{"formula": "low-density amorphous InGaZnO4 (4.75 g/cm³)", "case": "O atom (neighbours Ga at 1.85 Å (which has 3 O), Ga at 1.87 Å (5 O), Zn at 1.90 Å (4 O); 2.91 Å from the defect) at interstitial H (charge -1; as H on metal; nearest metals Ga at 1.5 Å, In at 3.0 Å, Ga at 3.2 Å, Ga at 3.4 Å and Ga at 3.5 Å)", "xc": "LAK ΔSCF on r2SCAN geometries", "remark": "not checked against measurements; a learned potential made the glass; usually not the lowest form at this charge; without the cell's charged background, about 0.2 eV higher per unit of positive charge", "O 1s XPS binding energy shift vs. the mean over O atoms in the defect-free film [eV]": -0.40}
{"formula": "CH3NC(CH3)O adsorbed on Ni(111)", "xc": "rev-vdW-DF2", "shortest N–Ni bond length between adsorbate and surface [angstrom]": 1.92, "shortest O–Ni bond length between adsorbate and surface [angstrom]": 1.91, "longest carbon-nitrogen bond length in the adsorbate [angstrom]": 1.47, "r(C–C) within the adsorbate [angstrom]": 1.51, "length of the C–O bond in the adsorbed state [angstrom]": 1.29}
{"formula": "Mo(110)-(2×1) with 0.5 ML of O in threefold hollow sites", "case": "O atom (bonded to H and O, and to Mo of the surface; donating an H bond to O) of intact adsorbed H2O2, coverage = 0.89/nm2", "xc": "PBEsol ΔSCF on r2SCAN+rVV10 geometries", "remark": "not checked against measurements; at best metastable, as a reacted form is lower", "O 1s core-level shift (CLS) referenced to gas-phase H2O2 (O bonded to H and O) after addition of the adsorbate-free substrate's work function [eV]": -2.72}
{"formula": "Rh", "sg": "#225", "case": "Ar interstitial, in equilibrium with argon at 1 bar, assuming no compound precipitates", "xc": "PBEsol on rescaled r2SCAN geometries", "remark": "not checked against measurements; the small cell strains the interstitial, raising its energy", "log10 of the argon solubility (atoms per host atom) at 100 °C": -176.1, "log10 of the argon solubility (atoms per host atom) at 400 °C": -100.8, "log10 of the argon solubility (atoms per host atom) at 800 °C": -65.8}
{"formula": "a-Al2O3 (7.2 OH/nm²)", "case": "reaction [C5H7O2]* + MoO2Cl2 → Cl* + [C5H7O2]MoO2Cl* at a full inhibitor layer of acetylacetone (enol) (bound by Hacac + OH* → C5H7O2* + H2O; 3.6 per nm²), 1.11 nm² surface unit cell", "xc": "optB88-vdW//r2SCAN+rVV10", "remark": "not checked against measurements; from a constrained structure, not a true saddle; one patch of a glass that a learned potential made; the slab has a lower form", "ETS − E(separated reactants) [eV]": 0.74, "activation energy from the adsorbed state [eV]": 1.27}
{"formula": "aqueous half-reaction [SnF(H2O)5]³⁺ + 2 e⁻ ⇌ [SnF(H2O)3]⁺ + 2 H2O", "xc": "PBE0-D3(BJ)/SMD//B3LYP-D4 with 12 explicit outer waters", "remark": "the method's mean absolute error on like measurements is 0.19 V", "standard electrode potential vs SHE [V]": 0.40}
{"formula": "bare W(110)", "case": "ZrCl4 adsorbed, 1.13 nm² cell", "xc": "RPBE//r2SCAN+rVV10", "remark": "not checked against measurements; the adsorbed molecule has a nearly broken bond", "molecular E_ads, negative for exothermic adsorption [eV]": -1.08}
{"formula": "Br-loss channel forming ReBr3⁻ in DEA to gaseous ReBr4", "xc": "ωB97M-V//ωB97X-D3(BJ)", "remark": "not checked against measurements", "thermochemical onset at 0 K [eV]": -0.16}